Formula  Space group  System  expt.  Functional  Remark  Result
monoclinic Ca3Ga2As4  C2/c, no. 15  -  -  MACE-MPA-0 (machine-learned potential)  -  K0 48 GPa
TaNb3P3N  Cm  -  -  DFT-HSE06  -  density of electronic states g(E) within roughly 0.4 eV on either side of the Fermi level 0.108 states/eV per atom; enthalpy of mixing ΔH_mix from the Cm end members TaNb3P4 and TaNb3N4 171.9 meV per atom
HfRuTiSi2  I-4m2  -  -  DFT-PBEsol  -  density of electronic states g(E) within roughly 0.2 eV on either side of the Fermi level 0.557 states/eV per atom; isotropic shear modulus μ (Hill approximation) 57.59 GPa; E_VRH 156.1 GPa; c11 228.4 GPa; c12 145.9 GPa; c13 143.1 GPa
Mg5ZnO6  R32  -0.5% biaxial strain in the (0001) plane  -  WC  -  average volume per atom 11 A^3/atom
tetragonal ZrPd2Zn3  P4mm, no. 99  on the lattice of TiPd2Zn3  -  DFT-r2SCAN  -  minimum optical phonon frequency ω_min at the Γ point (imaginary modes negative) 88.23 cm-1
tetragonal Y3Ni2Cu  P4/mmm, no. 123  -  -  SCAN  -  density of electronic states g(E) within roughly 0.2 eV on either side of the Fermi level 0.667 states/eV per atom
CsKLiSb  R3m  -  -  DFT-HSE06  -  theoretical bandgap energy 0.7 eV
zircon LuVO4  -  +0.8% biaxial strain in the (001) plane  -  DFT-r2SCAN  -  E_strained − E_unstrained 1.374 meV per atom; mean in-plane stress σ∥ (positive = tensile) 2.117 GPa
bismuthinite (Bi2S3)  Pnma  -2.4% uniaxial strain along [001], other dimensions held  Bi2S3 (Pnma): smallest direct gap = 1.7 eV (electrodeposited film)  r²SCAN+D3(BJ)  -  theoretical smallest valence-to-conduction band gap at the same k-point 1.599 eV
Al4Se3STe2  C2  -  -  DFT-HSE06  -  formation energy per atom -0.7 eV per atom
monoclinic Mn2Fe3  C2/m, no. 12  -  -  DFT-PBEsol  -  average volume per atom 11 A^3/atom
M'-type GdTaO4  -  +4.5% shear strain between [010] and [100]  -  DFT-HSE06  without LO-TO splitting  ω_max(Γ) 822 cm-1
monoclinic HfZrS4  C2/m, no. 12  -4.5% uniaxial strain along [010], other dimensions held  -  HSE06+D3(BJ)  -  theoretical smallest valence-to-conduction band gap at the same k-point 1.309 eV
tetragonal Sr4SnTe5  I4/mmm, no. 139  -1.5% uniaxial strain along [001]  -  DFT-PBEsol  -  minimum optical phonon frequency ω_min at the Γ point (imaginary modes negative) -48.38 cm-1
cubic Fr2KScI6  Fm-3m, no. 225  -  -  DFT-HSE06  -  theoretical smallest valence-to-conduction band gap at the same k-point 3.548 eV
hexagonal YTlSSe  P-6m2, no. 187  -  -  WC  -  formation energy per atom -1.4 eV per atom